{"compound": "elpasolite Cs2KLuF6", "system": "gap: HSE06, wavelength: 589, thickness: 500", "method": "an independent-particle absorption spectrum (r²SCAN, shifted to HSE06's gap)", "remark": "on HSE06's gap", "optical absorption coefficient α at 589 nm [per μm]": 0.00, "theoretical maximum solar cell efficiency for a film 500 nm thick [%]": 0.0, "refractive index n (λ = 589 nm)": 1.47, "birefringence value (Δn) at λ = 589 nm": 0.000, "Vd": 102.5}
{"compound": "sodium hexafluorohafnate (Na2HfF6)", "space_group": "P-31m", "system": "gap: HSE06, wavelength: 589, thickness: 500", "method": "an independent-particle absorption spectrum (r²SCAN, shifted to HSE06's gap)", "remark": "on HSE06's gap", "optical absorption coefficient α at 589 nm [per μm]": 0.00, "theoretical maximum solar cell efficiency for a film 500 nm thick [%]": 0.0, "refractive index n (λ = 589 nm)": 1.43, "birefringence value (Δn) at λ = 589 nm": 0.004, "Vd": 92.0}
{"compound": "BaCa3TiN4", "space_group": "I41/a", "method": "r²SCAN with independent particles and HSE06's gap", "optical absorption coefficient α at 589 nm [per μm]": 0.00}
{"compound": "KInBr4", "space_group": "Pnna", "method": "r²SCAN+rVV10 with independent particles and HSE06's gap", "optical absorption coefficient α at 589 nm [per μm]": 0.00}
{"compound": "ThZr2GeO8", "space_group": "I-42m", "method": "an independent-particle absorption spectrum (r²SCAN, shifted to HSE06's gap)", "optical absorption coefficient α at 589 nm [per μm]": 0.00, "birefringence value (Δn) at λ = 589 nm": 0.092, "calculated absorption onset relative to the band gap [eV]": 0.45}
{"compound": "β-lead monoxide", "space_group": "Pbcm", "system": "gap: HSE06, wavelength: 589, thickness: 500", "experiment": "refractive index = 2.61 (massicot, at 589 nm), size of the birefringence = 0.2 (massicot, at 671 nm, greatest minus least index, Li light)", "method": "an independent-particle absorption spectrum (r²SCAN+rVV10, shifted to HSE06's gap)", "remark": "on HSE06's gap", "optical absorption coefficient α at 589 nm [per μm]": 0.00, "theoretical maximum solar cell efficiency for a film 500 nm thick [%]": 2.2, "refractive index n (λ = 589 nm)": 2.62, "birefringence value (Δn) at λ = 589 nm": 0.123, "Vd": 11.5}
{"compound": "K3AuS3", "space_group": "P42/mnm", "method": "r²SCAN+rVV10 with independent particles and HSE06's gap", "optical absorption coefficient α at 589 nm [per μm]": 0.00}
{"compound": "CsBr4Cl", "space_group": "Pnma", "method": "r²SCAN+rVV10 with independent particles and HSE06's gap", "optical absorption coefficient α at 589 nm [per μm]": 0.00}